{"formula": "Th14SbAs6O7N7", "sg": "P3", "xc": "r2SCAN+rVV10", "density [g/cm³]": 9.55, "energy above competing phases [meV/atom]": 29, "cohesive energy [eV/atom]": 7.21}
{"formula": "Mn2Si3O8", "sg": "P-4", "xc": "r2SCAN meta-GGA", "density [g/cm³]": 3.05, "energy above competing phases [meV/atom]": 49, "cohesive energy [eV/atom]": 5.97}
{"formula": "AuScTe3", "sg": "C2/m", "case": "spin-restricted", "xc": "r2SCAN+rVV10", "density [g/cm³]": 6.79, "cohesive energy [eV/atom]": 3.80, "states at Fermi level [per eV per atom]": 0.088}
{"formula": "Sr3Si2O7", "sg": "I4/mmm", "xc": "r2SCAN meta-GGA", "density [g/cm³]": 5.39, "energy above competing phases [meV/atom]": 250, "cohesive energy [eV/atom]": 5.92}
{"formula": "Zn2InN", "sg": "Pmm2", "xc": "r2SCAN meta-GGA", "density [g/cm³]": 7.22, "energy above competing phases [meV/atom]": 67, "cohesive energy [eV/atom]": 2.52, "states at Fermi level [per eV per atom]": 0.15}
{"formula": "AlRuVO5", "sg": "P21/c", "xc": "r2SCAN+U", "density [g/cm³]": 5.64, "energy above competing phases [meV/atom]": 31, "states at Fermi level [per eV per atom]": 0.08}
{"formula": "Ag2ScSbO5", "sg": "P-1", "xc": "r2SCAN+rVV10", "density [g/cm³]": 6.12, "energy above competing phases [meV/atom]": 77, "cohesive energy [eV/atom]": 4.79}
{"formula": "CsFe2P4", "sg": "I4/mmm", "xc": "DFT (PBEsol)", "density [g/cm³]": 4.99, "energy above competing phases [meV/atom]": 315, "states at Fermi level [per eV per atom]": 0.44}